## Pd₂AgZn₂ (space group P4/mbm)
r²SCAN results
imaginary part of the dielectric constant due to interband transitions at 0.5 eV: 66
imaginary part of the dielectric constant due to interband transitions at 0.75 eV: 35
imaginary part of the dielectric constant due to interband transitions at 1 eV: 21
imaginary part of the dielectric constant due to interband transitions at 1.25 eV: 14
imaginary part of the dielectric constant due to interband transitions at 1.5 eV: 11
imaginary part of the dielectric constant due to interband transitions at 2 eV: 9.7

## Sr₂PdPtGa₄ (space group Amm2)
r²SCAN results
imaginary part of the dielectric constant due to interband transitions at 3 eV: 8.6
imaginary part of the dielectric constant due to interband transitions at 5 eV: 4.6

## YRh2In (space group P4/mmm)
r²SCAN results
imaginary part of the dielectric constant due to interband transitions at 0.5 eV: 14
imaginary part of the dielectric constant due to interband transitions at 0.75 eV: 30
imaginary part of the dielectric constant due to interband transitions at 1 eV: 48
imaginary part of the dielectric constant due to interband transitions at 1.25 eV: 50
imaginary part of the dielectric constant due to interband transitions at 1.5 eV: 28
imaginary part of the dielectric constant due to interband transitions at 2 eV: 25

## Y3Pd8Ag (space group R3m)
r²SCAN results
imaginary part of the dielectric constant due to interband transitions at 0.5 eV: 79
imaginary part of the dielectric constant due to interband transitions at 0.75 eV: 63
imaginary part of the dielectric constant due to interband transitions at 1 eV: 37
imaginary part of the dielectric constant due to interband transitions at 1.25 eV: 30
imaginary part of the dielectric constant due to interband transitions at 1.5 eV: 21
imaginary part of the dielectric constant due to interband transitions at 2 eV: 22

## Ce₃B₂N₄ (space group Immm)
r²SCAN results
imaginary part of the dielectric constant due to interband transitions at 3 eV: 7.3
imaginary part of the dielectric constant due to interband transitions at 5 eV: 4.8

## MgAgAl₂ (space group Cmcm)
r²SCAN results
imaginary part of the dielectric constant due to interband transitions at 0.5 eV: 23
imaginary part of the dielectric constant due to interband transitions at 0.75 eV: 32
imaginary part of the dielectric constant due to interband transitions at 1 eV: 44
imaginary part of the dielectric constant due to interband transitions at 1.25 eV: 29
imaginary part of the dielectric constant due to interband transitions at 1.5 eV: 28
imaginary part of the dielectric constant due to interband transitions at 2 eV: 30

## Ta₄GeC₂ (space group Cmcm)
r²SCAN results
imaginary part of the dielectric constant due to interband transitions at 0.5 eV: 79
imaginary part of the dielectric constant due to interband transitions at 0.75 eV: 64
imaginary part of the dielectric constant due to interband transitions at 1 eV: 45
imaginary part of the dielectric constant due to interband transitions at 1.25 eV: 35
imaginary part of the dielectric constant due to interband transitions at 1.5 eV: 27
imaginary part of the dielectric constant due to interband transitions at 2 eV: 25

## Pt₂PdIn (space group P2₁/m)
r²SCAN results
imaginary part of the dielectric constant due to interband transitions at 0.5 eV: 79
imaginary part of the dielectric constant due to interband transitions at 0.75 eV: 55
imaginary part of the dielectric constant due to interband transitions at 1 eV: 42
imaginary part of the dielectric constant due to interband transitions at 1.25 eV: 32
imaginary part of the dielectric constant due to interband transitions at 1.5 eV: 26
imaginary part of the dielectric constant due to interband transitions at 2 eV: 17

## MgPdAl₂ (space group Cmcm)
r²SCAN results
imaginary part of the dielectric constant due to interband transitions at 0.5 eV: 82
imaginary part of the dielectric constant due to interband transitions at 0.75 eV: 52
imaginary part of the dielectric constant due to interband transitions at 1 eV: 32
imaginary part of the dielectric constant due to interband transitions at 1.25 eV: 23
imaginary part of the dielectric constant due to interband transitions at 1.5 eV: 17
imaginary part of the dielectric constant due to interband transitions at 2 eV: 11

## YMg₂S₃ (space group P3̄m1)
r²SCAN results
imaginary part of the dielectric constant due to interband transitions at 0.5 eV: 0.00
imaginary part of the dielectric constant due to interband transitions at 0.75 eV: 0.02
imaginary part of the dielectric constant due to interband transitions at 1 eV: 0.15
imaginary part of the dielectric constant due to interband transitions at 1.25 eV: 0.31
imaginary part of the dielectric constant due to interband transitions at 1.5 eV: 0.36
imaginary part of the dielectric constant due to interband transitions at 2 eV: 2.3

## SrPd₂Zn₃ (space group Cmcm)
r²SCAN results
imaginary part of the dielectric constant due to interband transitions at 3 eV: 7.4
imaginary part of the dielectric constant due to interband transitions at 5 eV: 4.4

## ThAu₂Ge₂ (space group I4/mmm)
r²SCAN results
imaginary part of the dielectric constant due to interband transitions at 3 eV: 15
imaginary part of the dielectric constant due to interband transitions at 5 eV: 8.5